Crystal  System  Method  Remark  Segregation energy relative to a substitutional site in bulk Mo (negative = favorable segregation) [eV]
W at the Σ11 (332)[1-10] symmetric tilt grain boundary in bcc Mo  substituting on the most open Mo site, one solute atom per 0.93 nm²  DFT (r2SCAN)  this method missed its lab check  0.12